Computed values

NiCl2(10-14) with one added NiCl2 unit, reaction Ni(NMe3)* + NMe3(g) → Ni(NMe3)2* at the added Ni atom (originally bonded to 4 Cl), 1.44 nm² cell; rev-vdW-DF2//r²SCAN+rVV10 (remark: not checked against measurements); energy of reaction for ligand uptake: -0.71 eV
amorphous In-Zn-O with In:Zn = 1:3, Zn atom (bonded to 3 O and 1 H; to 4 O without the defect; 1.84 Å from the defect) at an O vacancy holding one H (charge +1; as H on metal; the missing O was bonded to 2 In and 2 Zn; nearest metals Zn at 1.9 Å, Zn at 2.2 Å, In at 2.4 Å, In at 2.4 Å and Zn at 3.1 Å); HSE06 on r²SCAN geometries (remark: such values missed their lab check; a learned potential made the glass; the sign means little, as η is near 1); ⁶⁷Zn quadrupolar coupling constant C_Q: 22.4 MHz
rutile SnO2 (P42/mnm), Ca on Sn's site, charge -1, spin 1/2, about Cs symmetry, nucleus: Sn with 6 O at 1.96 to 2.14 Å, 2.14 Å from the atom with the most spin; DFT-HSE06; net unpaired spin inside the atomic Voronoi polyhedron: -0.006 electrons; local s-channel spin population (PAW-sphere projection): -0.003 electrons; p contribution to the site's PAW-sphere spin magnetisation: -0.007 electrons; atomic d spin population ρ_d (PAW sphere): -0.003 electrons; N_f↑ − N_f↓ in the atom's PAW sphere: 0.001 electrons
the reaction (CH3)2NNH2* → N(CH3)2* + NH2* on Mo(110) precovered with 2.9 (CH3)3CN per nm², 1.75 nm² cell; optB88-vdW//rev-vdW-DF2 (remark: the same calculation in rev-vdW-DF2 missed its lab check on clean surfaces' barriers); activation energy from the adsorbed reactant: 0.34 eV
bare Ta(110) substrate, ordered monolayer of the alkyne C10H18 (R-C≡CH → RCC* + ½ H2, R = octyl), 4.35 molecules per nm², 1 per cell; rev-vdW-DF2 (remark: this kind of calculation missed its lab check; such changes were mostly too negative); work function shift relative to the uncoated surface: -1.00 eV
hydroxylated α-Al2O3(0001) termination with 15.3 μ-OH/nm², C atom (bonded to 3 H and Al; C-Al 1.98 Å; one of 2 alike) of intact adsorbed Al2Me6, coverage 0.73 per nm²; r²SCAN+rVV10 (remark: partly dissociated, with a bond stretched by over 18%); interatomic distance between bonded C and H atoms: 1.10 angstrom; height above the topmost non-hydrogen atom of the adsorbate-free surface: 2.8 angstrom
disilicon dinitride oxide (Si2N2O) (Cmc21), antisite nitrogen on the oxygen sublattice, net spin 2 μB at charge +1 and 1 μB at charge 0, in a metastable form at charge 0; HISS (remark: the carrier changes its orbital on the way; such barriers missed their lab check, and real ones can be far lower); classical barrier for hole capture at charge state 0 (configuration-coordinate diagram): 0.04 eV; Marcus hole-capture barrier, q = 0: 0.04 eV
bixbyite indium(III) oxide, complex formed by titanium replacing indium and magnesium replacing indium, in its lowest form at each charge; DFT-HSE06 (remark: not checked against measurements); ΔE_f (q = 0) at a hydrostatic volume change ΔV/V_0 = -1.5%: -204 meV; ΔE_f (q = 0) at a hydrostatic volume change ΔV/V_0 = +1.5%: 190 meV; strain-induced change in formation energy of the defect in charge state 0, most favourable orientation, (001) biaxial strain of -2%: -306 meV; strain-induced change in formation energy of the defect in charge state 0, most favourable orientation, (001) biaxial strain of +2%: 234 meV; strain-induced shift in formation energy for the lowest-energy defect orientation, uniaxial stress along [110], -1% strain, q = 0: -58 meV; strain-induced shift in formation energy for the lowest-energy defect orientation, uniaxial stress along [110], +1% strain, q = 0: 37 meV
amorphous SiO2 with 1.4 free OH per nm², reaction Si(hfac)* + Hhfac(g) → Si(hfac)2* + H* (on O) at a top Si atom (originally bonded to 4 O), 1.45 nm² cell; ωB97M-V//r²SCAN+rVV10 (remark: not checked against measurements; a state may be metastable; another Si also takes a fifth neighbour, which the equation doesn't show; crowded by its periodic images; one patch of a glass that a learned potential made; the site is in a strained three-membered ring; the surface is metastable, as it has a lower form); energy of reaction for ligand uptake: -0.95 eV
In-substituted SrHfO3 perovskite (2 In replacing Hf, 1 O vacancy, 8-f.u. cell), lowest arrangement found, stress-free, space group Pm; r²SCAN+rVV10 (remark: not checked against measurements); VBM O fraction: 0.88; VBM In fraction: 0.08; O contribution to the conduction band minimum: 0.37; In contribution to the conduction band minimum: 0.33; Hf contribution to the conduction band minimum: 0.19; Sr contribution to the conduction band minimum: 0.12
amorphous Ga2O3, Ga atom (bonded to 5 O at 1.84 to 2.25 Å), defect-free, quenched sample 6; DFT-r2SCAN (remark: such values missed their lab check; a learned potential made the glass); C_Q(⁷¹Ga): -12.3 MHz; η_Q: 0.10
single In atom on unsupported monolayer hexagonal BN with one B vacancy at 6% equibiaxial tensile strain; r²SCAN+rVV10 (remark: not checked against measurements; leaving the opening costs more); permeation barrier across the sheet, referenced to the landing site: 0.00 eV
silicon (Si), complex formed by lithium in an interstitial position and a substitutional zinc atom, charge 0, spin 1/2, about C1 symmetry, nucleus: Si with 4 Si at 2.35 to 2.36 Å, 3.81 Å from the atom with the most spin; r²SCAN on HSE06 geometries (remark: probably depends on the cell's size); net unpaired spin inside the atomic Voronoi polyhedron: 0.020 electrons
N vacancy near the interface of pseudomorphic Al0.5Ga0.5N on GaN(0001), 0.9 Å into the GaN from interface 2, the N face, (000-1), of GaN against Al0.5Ga0.5N, at a site bonded to 1 Al + 3 Ga; HISS (remark: one site in one model; a metastable level in HSE06; the same calculation in HSE06 missed its lab check); +3/+2 trap level above the GaN valence band edge: 1.04 eV; +2/+1 trap level above the GaN valence band edge: 0.87 eV
bare Ni(111), ordered monolayer of the amine C4H11N (R-NH2 → RNH2*, R = butyl), 3.85 molecules per nm², 1 per cell; rev-vdW-DF2 (remark: this kind of calculation missed its lab check; such changes were mostly too negative); work function shift relative to the uncoated surface: -2.79 eV
bare β-Si3N4(10-10), surface Si atom (bonded to 3 N, and to C of the adsorbate; 0.5 Å above the adsorbate-free surface's top heavy atom) beside reacted ZnEt2 (split into C2H5Zn (on N) and C2H5 (on Si)), coverage 0.76 per nm²; r²SCAN ΔSCF on r²SCAN+rVV10 geometries (remark: its lab check passed, but had no case like this; other products may be lower); Si 2p3/2 BE (vs. E_vac of the adsorbate-free surface, one-point calibration to experiment): 107.17 eV; silicon 2p3/2 core-electron binding energy shift (ΔCEBE) from the same level in the substrate: -0.22 eV; ΔBE_initial(Si 2p3/2) vs. substrate peak: -0.36 eV; Si 2p3/2 XPS shift due to final-state effects, measured from the substrate's own peak: 0.14 eV